Calculated properties

| compound | functional | remark | result | measured |
|---|---|---|---|---|
| junction between Al0.3125Ga0.6875As0.875P0.125 and InxGa1−xAs (x = 0.25) (substrate: GaAs(001)) | HSE06+SOC | - | electron barrier from the first layer into the second -0.538 eV; hole barrier from the first layer into the second -0.324 eV; calculated first layer's gap 1.81 eV; calculated second layer's gap 0.950 eV | - |
| junction between InxAl1−xN (x = 0.3125) and GaN (substrate: Al0.125Ga0.875N(10−10)) | HSE06+SOC | - | electron barrier from the first layer into the second 0.205 eV; calculated second layer's gap 3.27 eV | - |
| Ge/Si0.5Ge0.5 on Si(001) | HSE06+SOC | - | electron barrier from the first layer into the second -0.215 eV; hole barrier from the first layer into the second 0.541 eV; calculated first layer's gap 0.455 eV; calculated second layer's gap 0.781 eV | - |
| junction between In0.5625Al0.4375As0.9375P0.0625 and InxGa1−xAs (x = 0.625) (substrate: In0.625Ga0.375As(001)) | HSE06+SOC | - | electron barrier from the first layer into the second -0.537 eV; hole barrier from the first layer into the second -0.226 eV; calculated first layer's gap 1.28 eV; calculated second layer's gap 0.520 eV | - |
| junction between In0.875Al0.0625Ga0.0625As and InAs1−xPx (x = 0.6875) (substrate: InP(001)) | HSE06+SOC | - | electron barrier from the first layer into the second 0.229 eV; hole barrier from the first layer into the second 0.307 eV; calculated first layer's gap 0.483 eV; calculated second layer's gap 1.02 eV | - |
| junction between GaSb and CdxMg1−xSe (x = 0.9375) (substrate: GaSb(110)) | HSE06+SOC | this method failed a lab check: barrier for electrons | electron barrier from the first layer into the second -0.647 eV | - |
| In0.5625Ga0.4375P/GaAs0.5625P0.4375 on GaAs(110) | HSE06+SOC | - | electron barrier from the first layer into the second 0.0265 eV; hole barrier from the first layer into the second -0.286 eV; calculated first layer's gap 1.85 eV; calculated second layer's gap 1.59 eV | - |
| junction between BaxCa1−xHfO3 (x = 0.5) and CaSnO3 (substrate: KSbO3(001)) | a dielectric-dependent hybrid+SOC | this method failed a lab check: barrier for electrons | electron barrier from the first layer into the second -1.27 eV | - |
| junction between ZnO and Mg0.1875Cd0.25Zn0.5625O (substrate: ZnO(10−10)) | HSE06+SOC | - | electron barrier from the first layer into the second -0.301 eV; calculated first layer's gap 2.47 eV; calculated second layer's gap 2.31 eV | - |
| junction between Cd0.875Mg0.125S0.625Te0.375 and Hg0.4375Zn0.5625S0.25Te0.75 (substrate: GaSb(110)) | HSE06+SOC | - | electron barrier from the first layer into the second -0.191 eV; hole barrier from the first layer into the second -0.498 eV; calculated first layer's gap 1.38 eV; calculated second layer's gap 0.696 eV | - |
| junction between Si1−xGex (x = 0.625) and Si (substrate: Si(110)) | HSE06+SOC | - | electron barrier from the first layer into the second -0.130 eV; hole barrier from the first layer into the second 0.678 eV; calculated first layer's gap 0.575 eV; calculated second layer's gap 1.12 eV | - |
| GaAs/Al0.1875Ga0.8125As0.75P0.25 on GaAs(001) | HSE06+SOC | - | electron barrier from the first layer into the second 0.249 eV; hole barrier from the first layer into the second 0.179 eV; calculated first layer's gap 1.30 eV; calculated second layer's gap 1.73 eV | - |
| junction between SrHfO3 and PbZrxHf1−xO3 (x = 0.5) (substrate: LaInO3(001)) | a dielectric-dependent hybrid+SOC | this method failed a lab check: barrier for electrons | electron barrier from the first layer into the second -1.68 eV | - |
| junction between MgSe and MgSe1−xTex (x = 0.1875) (substrate: ZnTe(001)) | HSE06+SOC | - | electron barrier from the first layer into the second 0.0314 eV; hole barrier from the first layer into the second -0.439 eV; calculated first layer's gap 3.39 eV; calculated second layer's gap 2.98 eV | - |
| junction between AlxGa1−xAs (x = 0.25) and AlxGa1−xAs (x = 0.5) (substrate: GaAs(001)) | HSE06+SOC | - | electron barrier from the first layer into the second 0.189 eV; hole barrier from the first layer into the second 0.143 eV; calculated first layer's gap 1.62 eV; calculated second layer's gap 1.96 eV | - |
| junction between AlAs and In0.125Al0.75Ga0.125As (substrate: GaAs(110)) | HSE06+SOC | - | electron barrier from the first layer into the second 0.0599 eV; hole barrier from the first layer into the second -0.229 eV; calculated first layer's gap 1.97 eV; calculated second layer's gap 1.80 eV | - |
| Sr0.5Ca0.5TiO3/CaTiO3 on AgNbO3(001) | a dielectric-dependent hybrid+SOC | this method failed a lab check: barrier for electrons | electron barrier from the first layer into the second 0.0216 eV | - |
| junction between GaSb and In0.1875Ga0.8125As0.4375Sb0.5625 (substrate: GaSb(001)) | HSE06+SOC | - | electron barrier from the first layer into the second -0.443 eV; hole barrier from the first layer into the second 0.0932 eV; calculated first layer's gap 0.589 eV; calculated second layer's gap 0.240 eV | - |
| junction between GaSb and AlSb (substrate: InAs(110)) | HSE06+SOC | - | electron barrier from the first layer into the second 0.319 eV; hole barrier from the first layer into the second 0.424 eV; calculated first layer's gap 0.619 eV; calculated second layer's gap 1.36 eV | the interface of GaSb with AlSb: conduction band offset = 0.5 eV (AlSb's edge is the higher, superlattice), valence band offset = 0.4 eV (in size) |
| junction between AlAs1−xPx (x = 0.0625) and InxGa1−xAs (x = 0.1875) (substrate: GaAs(001)) | HSE06+SOC | - | electron barrier from the first layer into the second -0.264 eV; hole barrier from the first layer into the second -0.688 eV; calculated first layer's gap 1.99 eV; calculated second layer's gap 1.03 eV | - |
| junction between Si1−xGex (x = 0.28125) and Si0.875Ge0.0625Sn0.0625 (substrate: Si(001)) | HSE06+SOC | - | electron barrier from the first layer into the second -0.0914 eV; hole barrier from the first layer into the second -0.00161 eV; calculated first layer's gap 0.915 eV; calculated second layer's gap 0.822 eV | - |
| junction between Si0.65625Ge0.3125Sn0.03125 and Si1−xSnx (x = 0.0625) (substrate: Si0.75Ge0.25(001)) | HSE06+SOC | - | electron barrier from the first layer into the second -0.109 eV; hole barrier from the first layer into the second 0.190 eV; calculated first layer's gap 0.887 eV; calculated second layer's gap 0.967 eV | - |
| junction between In0.5Ga0.5As0.875P0.125 and InP (substrate: InP(001)) | HSE06+SOC | - | electron barrier from the first layer into the second 0.225 eV; hole barrier from the first layer into the second 0.412 eV; calculated first layer's gap 0.747 eV; calculated second layer's gap 1.38 eV | - |
| junction between InAs1−xSbx (x = 0.625) and InxAl1−xSb (x = 0.5625) (substrate: InP0.125Sb0.875(001)) | HSE06+SOC | a layer has next to no gap | electron barrier from the first layer into the second 0.835 eV; hole barrier from the first layer into the second 0.0454 eV; calculated first layer's gap -0.130 eV; calculated second layer's gap 0.751 eV | - |